Computed values

With HSE06+D3, we obtain for monoclinic GeTeSe in P2_1/m a volume per atom of 25 Å³ per atom.